Simulation summary

According to PBE+D3, a freestanding sheet of 4H-SnS2 (P63mc) (3L) has a conduction band minimum below the vacuum level of 5.3 eV. Measurements on SnS2 (P-3m1) find an electron affinity of 4.16 eV (single crystal, 300 K, slight surface contamination, possible band bending, XPS and IPES). At the LDA level, the (11-20) surface of InGaSb2 (P3m1) (11.1 Å film) shows a conduction band minimum below the vacuum level of 3.9 eV. At the HSE level, the (110) face of ordered Zr0.5Ti0.5O2 (C2/m) (11.0 Å thick film) shows a conduction band minimum below the vacuum level of 3.2 eV. At the GGA-PBE level, the (110) surface of zinc-blende SiGe (F-43m) (5.9 Å film, hydrogen-capped) shows a conduction band minimum below the vacuum level of 3.2 eV. At the r2SCAN+rVV10 level, the (100) face of HfO2 (Pca21) (10.5 Å thick film) shows a conduction band minimum below the vacuum level of 2.9 eV. As measured, HfO2 (phase not stated) has an electron affinity of 2.7 eV. According to r²SCAN, the (11-20) face of ordered Cd0.5Zn0.5Se0.5Te0.5 (R3m) (4.3 Å thick film) has a conduction band minimum below the vacuum level of 3.3 eV. At the PBE0@PBE level, the (11-20) surface of GeSi3 (R3m) (7.8 Å film, hydrogen-capped) shows a conduction band minimum below the vacuum level of 2.9 eV. According to HSE, the (11-20) face of CuLiClBr (P3m1) (15.5 Å thick film) has a conduction band minimum below the vacuum level of 2.6 eV. At the vdW-DF2 level, a freestanding sheet of SnPbO2 (I-4m2) (2L) shows a conduction band minimum below the vacuum level of 2.8 eV. At the HSE06@PBE level, the (110) face of GaAs (16.3 Å thick film) shows a conduction band minimum below the vacuum level of 3.9 eV. Experimentally, it has an electron affinity of 4.07 eV (single crystal, (110) face, photoelectric threshold minus gap). At the GGA-PBE level, the (11-20) surface of ferroelectric LiNbO3 (R3c) (5.1 Å film) shows a conduction band minimum below the vacuum level of 2.9 eV. In the lab, LiNbO3 (R3c) shows an electron affinity of 1.5 eV. At the HSEsol level, a freestanding sheet of ordered Sb2Se0.5Te2.5 (C2/m) (1-layer slab) shows a conduction band minimum below the vacuum level of 4.4 eV. At the optB88-vdW level, the (11-20) surface of GaAl4As4Sb (R3m) (4.1 Å film) shows a conduction band minimum below the vacuum level of 3.7 eV. At the PBE+D3(BJ) level, a sheet of Mo2SSe3 (P2/m) (1 layer) (remark: doubtful) shows a conduction band minimum below the vacuum level of 3.7 eV. At the GGA-PBEsol level, a sheet of TiS3 shows a conduction band minimum below the vacuum level of 5.2 eV. At the GGA-PBE level, the (010) face of ordered Cd0.25Hg0.5Zn0.25S (Cm) (6.2 Å thick film) shows a conduction band minimum below the vacuum level of 4.4 eV. According to GGA-PBE, the (010) face of ordered In0.5Ga0.5AlS3 (Cm) (3.7 Å thick film) has a conduction band minimum below the vacuum level of 3.8 eV. At the PBE+D3 level, a freestanding sheet of Bi2SeTe2 (R3m) (2L) (remark: doubtful) shows a conduction band minimum below the vacuum level of 5.0 eV. At the PBE0@PBE level, a freestanding sheet of Sn2NBr (Pmn21) (2L) shows a conduction band minimum below the vacuum level of 4.5 eV. At the r²SCAN level, the (010) face of Co2AgNaO4 (C2/m) (5.7 Å thick film) shows a conduction band minimum below the vacuum level of 3.2 eV. At the HSEsol level, the (100) surface of TiO2-II (Pbcn) (4.5 Å film) shows a conduction band minimum below the vacuum level of 4.4 eV. When TiO2 (phase not stated) is measured, the electron affinity is 3.9 eV. At the GGA-PBE level, the (11-20) face of InZnScO4 (R3m) (3.4 Å thick film) shows a conduction band minimum below the vacuum level of 3.7 eV. According to GGA-PBE, the (100) face of MgPbO2 (P4/nmm) (9.6 Å thick film) has a conduction band minimum below the vacuum level of 3.6 eV. According to r2SCAN+D3(BJ), a freestanding sheet of ordered W0.5Mo0.5SSe (Cm) (1-layer slab) has a conduction band minimum below the vacuum level of 4.0 eV.